Calculated properties

Compound & Symmetry & Case & Functional & Remark & Result \\
\hline
product complex of the gas-phase protolysis Rh(MeCp)(chd) + CH3CH2OH → Rh(CH3CH2O)(chd) + MeCpH & - & singlet; MeCpH: 1-methylcyclopentadiene, chd: 1,3-cyclohexadiene & ωB97X-D3(BJ) & - & length of the Rh–C bond that is cleaved in the reaction 2.23 angstrom; Mayer bond order of the reaction's scissile Rh–C bond 0.99; length of the H–O bond that is cleaved in the reaction 4.47 angstrom; Mayer bond order of the reaction's scissile H–O bond 0.00; r(Rh–O) for the bond made in the reaction 1.96 angstrom; bond order (Mayer) of the Rh–O bond formed on going from reactants to products 0.62 \\
TiSi2 & P6222, No. 180 & C40 phase, under uniaxial tensile stress along [2-1-10] & RPBE & - & true axial stress σ_t under 15% tensile strain 22.5 GPa; true axial stress σ_t under 17.5% tensile strain 22.0 GPa \\
Ge3N4 & P63/m & β-Si3N4-type structure, in shear on (01-10) along [0001], other stresses relaxed & DFT (r2SCAN) & - & bond distance r_Ge–N (bond with the largest elongation, shear strain 0%) 1.836 angstrom; bond distance r_Ge–N (bond with the largest elongation, shear strain 1.4%) 1.836 angstrom; bond distance r_Ge–N (bond with the largest elongation, shear strain 3.5%) 1.837 angstrom; bond distance r_Ge–N (bond with the largest elongation, shear strain 7%) 1.841 angstrom; bond distance r_Ge–N (bond with the largest elongation, shear strain 10.5%) 1.847 angstrom; bond distance r_Ge–N (bond with the largest elongation, shear strain 14%) 1.857 angstrom \\
amorphous oxide of Ga and Zn in the atomic ratio 1:5 & - & O atom (of a hydroxyl; neighbours Zn at 1.95 Å (which has 4 O), Zn at 2.00 Å (4 O); H at 0.983 Å; 0.98 Å from the defect) at interstitial H (charge +1; as a hydroxyl; nearest metals Zn at 2.4 Å, Zn at 2.6 Å, Zn at 3.1 Å, Ga at 3.1 Å and Zn at 3.1 Å) & r2SCAN with half a core hole & such values missed their lab check; a learned potential made the glass & oxygen K-edge absorption threshold shift ΔE relative to the same atom in the absence of the defect 1.87 eV; shift of the intensity-weighted mean energy of the O K-edge absorption vs. the same atom with the defect absent 1.21 eV \\
amorphous phase of MgAl2O4 & - & one triplet O2 molecule & rev-vdW-DF2 on r2SCAN+rVV10 geometries & not checked against measurements; a learned potential made the glass; the search can miss sites where the gas takes an electron or reacts; for the intact gas, which may also react with the glass; in some cells the gas is partly an ion, which semilocal DFT favours, or some of the gas's spin passes to the glass, or one of the path's saddles is unconfirmed, so the barrier may be too low, or a lower path may be missing, or what the saddle joins is unconfirmed, or another electronic state may be lower, or the top is approximate, as no saddle converged, or the gas reacts beyond the saddle, or the barrier is only a lower bound for its path & median E_a for permeation (highest transition state on the easiest route through the glass vs. the free gas, n = 5 cells) 3.26 eV; overall diffusion barrier along the optimal minimum-energy path (MEP) through the glass, referenced to the lowest-energy site (5-cell median) 2.52 eV \\
ZrHfO4 & Pc, No. 7 & substitutional Sc impurity at the Hf site complexed with a substitutional W impurity at the Hf site, alloy with ordered site occupancies, energetically preferred defect structure taken separately for each charge & DFT (r2SCAN) & not checked against measurements & defect relaxation volume in charge state -1 at E_F = E_VBM -1.5 Å^3; Ω_rel for q = -1 with E_F at the conduction-band minimum -3.6 Å^3 \\
gas-phase protolysis Ta((CH3)3CN)(N(CH3)2)3 + N2H4 → Ta((CH3)3CN)(N(CH3)2)2(NH2NH) + HN(CH3)2 & - & - & r2SCAN-D4//ωB97X-D3(BJ) & the same calculation in ωB97M-V missed its lab check on transition metals' reaction enthalpies & reaction enthalpy ΔH_r (298 K) -24.1 kJ mol⁻¹ \\
amorphous In-Ga-Zn-O (In:Ga:Zn = 2:3:1) & - & In atom (bonded to 5 O and 1 H; to 6 O without the defect; 2.13 Å from the defect) at an O vacancy holding one H (charge -1; as H on metal; the missing O was bonded to 2 In, 1 Ga and 1 Zn; nearest metals In at 2.1 Å, Zn at 2.1 Å, Ga at 2.3 Å, In at 2.9 Å and Ga at 3.4 Å) & HSE06 on r2SCAN geometries & such values missed their lab check, which had only other elements; a learned potential made the glass; it may ionize in a larger cell; metals trap two of the electrons, and in HSE06 such forms are almost never as stable as charge +1 & indium-115 quadrupolar coupling C_Q 350 MHz \\
4H-SiC & - & substitutional S impurity at the C site complexed with a substitutional vanadium impurity at the Si site, 4H polytype, charge 0, spin 3/2, on the quasi-cubic site of C and the quasi-cubic site of Si, about Cs symmetry, nucleus: Si with 4 C at 1.83 to 1.93 Å, 2.71 Å from the atom with the most spin, mean of 2 alike & hybrid DFT (HSE06) & - & site spin magnetisation (Voronoi-cell integration) 0.026 electrons; atomic s spin population ρ_s (PAW sphere) 0.003 electrons; d-orbital spin population in the atom's PAW sphere 0.007 electrons \\
(101) face of alpha-cristobalite SiO2 carrying 4.9 hydroxyls per square nanometre as single silanols & - & surface O atom (bonded to Si, and to Sb of the adsorbate; 0.4 Å below the adsorbate-free surface's top heavy atom) beside the adsorbed product of the step O-H* + SbI3 → O-SbI2* + HI, θ = 0.61 nm⁻² & r2SCAN+rVV10 & the product may have lower forms & length of the O–Si bond 1.60 angstrom; r(O_surf–Sb_ads) 1.94 angstrom \\
TS1 structure for attack of H2SO4 on Al(OH)2(H2O)-OAl(OH)2(H2O) (a molecular model of Al2O3) leading to Al–O cleavage in water & - & 3 further explicit waters, etchant at 1 mol/L, its parts already together, a path on which the metal first binds the new group; at this point: Al-O forms and H transfer & ωB97M-V/SMD//B3LYP-D4 & - & Al–O(leaving group) Wiberg bond index 0.43; intrinsic atomic orbital (IAO) charge on the Al center 1.49 e; IAO partial charge of the leaving oxygen atom -0.91 e; Wiberg bond index of the forming Al–O bond 0.20 \\
short-circuited RuO2(100)/ZrO2(001)/RuO2(100) capacitor with a polar Pca2_1 film and O-terminated electrodes & - & 8 cation planes thick, rutile RuO2 strained to fit the film, abrupt single-domain model, polarization counted from cubic fluorite, polarized from bottom to top, with one O moved from the film's outermost layer into the electrode at the top interface, one per 80 Å², neutral cell & PBEsol on r2SCAN+rVV10 geometries & the same calculation in r2SCAN+rVV10 missed its lab check; an electrode reconstructed; an energy is sensitive to spin; the film's middle turned into the tetragonal phase & ΔE for O transfer (film → electrode) 4.24 eV \\
monoclinic ZrO2 & P21/c & Ca on Zr's site next to a vacancy of O, charge +1, spin 1/2, on the O site with 3 Zr at a mean 2.09 Å, about C1 symmetry, nucleus: Zr with 7 O at 2.05 to 2.25 Å, 2.25 Å from the atom with the most spin & DD-PBE0 on HSE06 geometries & this charge is never the stable one; the isotropic part lacks core polarization & b(⁹¹Zr) (axial hf coupling, A∥ = a + 2b) 0.43 MHz \\
parallel bilayer of GaSe-type AlSe on SnS2 in AbC BccB stacking & - & anion positions in capital letters, lowest plane first, strained to remove the lattice mismatch & optB86b-vdW & not checked against measurements & out-of-plane potential difference (top minus bottom, in vacuum) 134.7 mV; interlayer shear phonon frequency with the layers treated as rigid 16.8 cm^-1; interlayer breathing mode frequency in the rigid-layer approximation 32.1 cm^-1 \\
amorphous In-Ga-Zn-O (In:Ga:Zn = 2:1:3) & - & O atom (bonded to 1 Ga and 2 Zn; 1.79 Å from the defect) at interstitial H (charge -1; as a hydroxyl; nearest metals Zn at 2.4 Å, Ga at 2.4 Å, Zn at 2.4 Å, Zn at 2.7 Å and Ga at 3.1 Å) & LAK on r2SCAN geometries & such values missed their lab check; a learned potential made the glass; it may ionize in a larger cell; metals trap two of the electrons, and in HSE06 such forms are almost never as stable as charge +1 & ¹⁷O NMR quadrupolar coupling parameter C_Q 3.01 MHz \\
surface reaction AlO(ads) → Al(ads) + O(ads) on Al/Ru-terminated RuAl(110) & - & - & optB88-vdW//rev-vdW-DF2 & this method puts whole depositions too far uphill & reaction energy at infinite separation of the adsorbed species -0.03 eV \\
bixbyite (Ia-3) In2O3 with a hydroxylated (111) face carrying bridging OH at an areal density of 3.4 nm⁻² & - & In atom (in C2H6In; bonded to 2 C, and to 2 O of the surface) of the adsorbed product of the step O-H* + InMe3 → O-InMe2* + CH4, θ = 0.56 nm⁻² & HSE06 ΔSCF on r2SCAN+rVV10 geometries & its lab check passed, but had no case like this; its calibration, in a metal, may not carry over; the product may have lower forms & In 3d5/2 BE (vs. E_vac of the adsorbate-free surface, one-point calibration to experiment) 448.77 eV \\
an extra Au atom in amorphous TiB2 & - & relaxed from the largest voids, mean over sites & RPBE on r2SCAN geometries & not checked against measurements; a learned potential made the glass; the glass settled further at some sites & solution energy with bulk gold as the reference state 0.93 eV \\
amorphous In-Ga-Zn-O (In:Ga:Zn = 3:2:1) & - & O atom (neighbours Zn at 1.91 Å (which has 4 O), In at 2.16 Å (5 O), In at 2.24 Å (6 O), In at 2.33 Å (6 O)), pristine, quenched model 2, 1 eV broadening, energies calibrated against the measured ZnO peak & r2SCAN with half a core hole & not checked against measurements; a learned potential made the glass & O K-edge σ_abs at peak 1 of 3 1.31 Mb; oxygen K-edge photoabsorption cross section at peak 2 of 3 1.08 Mb; oxygen K-edge X-ray absorption cross section at peak 3 of 3 0.40 Mb \\
amorphous In-Zn oxide (In:Zn = 1:2) & - & nearest metal to an H on metal at an O vacancy holding one H (charge +1) & LAK ΔSCF on r2SCAN geometries & not checked against measurements; a learned potential made the glass; without the cell's charged background, about 0.2 eV higher per unit of positive charge; some sites include a lasting rearrangement of the glass & mean Zn 2p core-level binding-energy shift over 18 Zn sites (relative to the Zn mean in the defect-free film) 0.33 eV; min. ΔBE(Zn 2p) (18 Zn sites, vs. mean Zn BE of the defect-free film) -0.04 eV; Zn 2p core-level binding energy shift relative to the Zn average in the defect-free film (maximum over 18 sites where the atom is Zn) 0.67 eV \\
cubic BAs & - & Mn interstitial migration, path: the lowest for long-range travel, charge 0 & DFT (r2SCAN) & not checked against measurements & migration energy 1.83 eV; migration volume (positive if pressure raises the barrier) 5.6 Å^3; minimum ∂E_m/∂ε_biax over orientations, (001) plane, tensile strain positive -99 meV/%; dE_m/dε for in-plane biaxial strain, (001) plane (ε > 0 in tension, max. over orientations) -46 meV/%; smallest signed change in migration barrier per unit tensile strain over all orientations, uniaxial stress along [110] -109 meV/%; maximum strain derivative of the migration barrier over orientations, uniaxial stress along [110] (tensile strain positive) 30 meV/% \\
gas-phase ligand exchange Cu(iPr-amd) + SiCl4 → CuCl + SiCl3N(C(CH3)(NCH(CH3)2))(CH(CH3)2) & - & iPr-amd: N,N'-diisopropylacetamidinate & ωB97X-D3(BJ) & - & first reactant's reacting Cu–N bond length 2.02 angstrom; BO_Mayer(Cu–N) of the reacting bond in reactant 1 0.97; Hirshfeld partial charge on the Cu atom of the first reactant 0.36 e; internuclear distance of the reacting Si–Cl bond in the second reactant 2.02 angstrom; Si–Cl Mayer bond order in the second reactant (reacting bond) 1.25; Hirshfeld partial charge on the Si atom of the second reactant 0.34 e \\
amorphous In-Zn oxide (In:Zn = 5:1) & - & O atom (bonded to 3 In and 1 Zn; 3.84 Å from the defect) at two interstitial H from a split H2 (charge 0; as one H on metal and a hydroxyl; the metals nearest to either H are In at 1.8 Å, Zn at 2.3 Å, Zn at 2.4 Å, In at 2.8 Å and In at 2.8 Å) & HSE06 on r2SCAN geometries & such values missed their lab check; a learned potential made the glass; the sign means little, as η is near 1 & ¹⁷O NMR quadrupolar coupling parameter C_Q -4.27 MHz \\
hydroxylated α-Al2O3(0001) surface bearing 15.3 bridging OH per nm² & - & reaction O-WF5* + H2O → O-WF4(OH)* + HF (co-reactant's ligand exchange; following O-H* + WF6 → O-WF5* + HF; the grafted W is bonded to one O of the surface), calculated in a cell of 1.37 square nanometers & r2SCAN+rVV10 & not checked against measurements & reactant adsorption energy (negative if bound) -0.72 eV; reaction energy at the best site found, after byproduct desorption and relative to the separated reactants -0.04 eV \\